Calculated properties

At the r²SCAN level, Se on O's site in rutile GeO2 (space group P42/mnm) (remark: this charge state isn't settled) shows a Bader charge on Se for defect charge state q = +4 of 1.08 e, a Bader charge on Se for defect charge state q = +1 of -0.26 e and a Bader charge on Se for defect charge state q = 0 of -0.57 e.